Q: What does MACE-MPA-0 (machine-learned potential) give for a Zr_Ca center in CaRuZn (space group C2/m, No. 12) (1 of 12 replaced)?
A: The substitution energy is -0.41 eV.

Q: What does rev-vdW-DF2 give for a Na_Pt center in Pt2Al3 (space group P-3m1, No. 164) (1 of 18 replaced) (remark: doubtful: it includes the strain energy of another functional's geometry)?
A: The substitution energy is 4.14 eV.

Task: estimate the r2SCAN result for a Sn_Al center in Mg2Al2Se5 (space group P-3m1, No. 164) (1 of 8 replaced) (remark: doubtful: it includes the strain energy of another functional's geometry).
Answer: substitution energy 2.40 eV

Q: What does LDA give for P substituting for O (site 1 of 3) in NaH3N2C2O3 (space group P21/m) (1 in 12) (remark: doubtful: it includes the strain energy of another functional's geometry)?
A: The substitution energy is 4.44 eV.

Task: estimate the LDA result for Ge substituting for P in Zn3PBrI2 (space group Pm) (1 in 4) (remark: doubtful).
Answer: substitution energy 2.11 eV

Task: estimate the HSE06 result for F substituting for O (4-fold site) in Ba2Sc2O5 (space group Cm) (1 in 20) (remark: doubtful: the cell, or its vacuum, may be too small for this result).
Answer: substitution energy 0.46 eV

Q: What does r2SCAN+SOC give for a Ge_As center in Ti4AuAsN2 (space group P-6m2, No. 187) (1 of 4 replaced)?
A: The substitution energy is 0.73 eV.

Task: estimate the SevenNet-l3i5 (machine-learned potential) result for a Co_Ni center in Rh2PtNi (space group P4/mmm, No. 123) (1 of 8 replaced).
Answer: substitution energy -0.04 eV

Q: What does MACE-MPA-0 (machine-learned potential) give for a Mg_Li center in Na2LiRhH6 (space group Fm-3m, No. 225) (1 of 4 replaced)?
A: The substitution energy is 0.78 eV.

Task: estimate the r2SCAN result for a Sn_Ga center in SrZn3Ga (space group I4mm, No. 107) (1 of 5 replaced).
Answer: substitution energy -0.13 eV

Task: estimate the r2SCAN result for an In_Ag center (next to 10 Ag and 2 Pd) in Pd2Ag7 (space group P-31m, No. 162) (1 of 21 replaced).
Answer: substitution energy -0.24 eV

Task: estimate the HSE06 result for Pt substituting for Cu (site 2 of 2) in SrCu (space group P63/mmc) (1 in 16) (remark: doubtful).
Answer: substitution energy -1.73 eV

Task: estimate the PET-OMat-S (machine-learned potential) result for Sr substituting for Ba in Ba2ZnSn (space group Fm-3m) (1 in 16).
Answer: substitution energy -0.01 eV

Q: What does vdW-DF2 give for Cd substituting for Zn in LiNbO3-type ZnGeO3 (space group R3c) (1 in 8)?
A: The substitution energy is 1.19 eV.

Task: estimate the SOGGA result for an I_S center (site 6 of 8) in ZnS (space group P3m1, No. 156) (1 of 24 replaced) (remark: doubtful: it includes the strain energy of another functional's geometry).
Answer: substitution energy 2.67 eV

Q: What does r2SCAN give for Al substituting for V in MgVO3 (space group Cmcm) (1 in 8) (remark: doubtful: the cell's symmetry or starting geometry may have kept it from a lower structure)?
A: The substitution energy is 0.15 eV.